Computed values

Within rev-vdW-DF2//r2SCAN+rVV10, the etch step CHF3(g) → CHF2 (on 1 La and 1 O) + F (on 3 La), with the surface's La-O formed (CHF3 breaking its C-F bond) on bare (0001) surface of hexagonal La2O3 (supercell cross-section 1.20 nm²) (remark: not checked against measurements) is found to have an adsorption energy before reaction (negative if bound) of -0.30 eV and a reaction energy (from the separated reactants to the product) of -1.79 eV.
The reaction O-H* + Sn(NMe2)4 → O-Sn(NMe2)3* + HNMe2 (first ligand exchange) on hydroxylated monoclinic HfO2(-111) with 2.3 singly coordinated (terminal) OH, 2.3 bridging OH and 2.3 H2O per nm² (periodic surface cell, 1.31 nm²) was studied in RPBE//r2SCAN+rVV10 (remark: not checked against measurements), where its adsorption energy before reaction (negative if bound) equals 0.91 eV, its reaction energy (from the separated reactants to the separated products) equals 0.71 eV, its reaction energy (from the separated reactants to the separated products, at the best site found) equals 0.64 eV, its reaction energy (from the separated reactants to the adsorbed products, before desorption) equals 0.92 eV and its desorption energy of the gaseous product equals -0.21 eV.